Pd2ErYAs2P2 (P4mm), superlattice with a 1 + 1 repeat by PBEsol+DMFT => largest local d moment surviving at long times in the paramagnet 0.041 μ_B, largest unscreened (instantaneous) d-shell local moment 0.783 μ_B, quasiparticle mass renormalisation 1.024
HfTiI5Br (Cm), 1 + 1 superlattice by PBEsol+DMFT => largest local d moment surviving at long times in the paramagnet 1.632 μ_B, largest unscreened (instantaneous) d-shell local moment 1.971 μ_B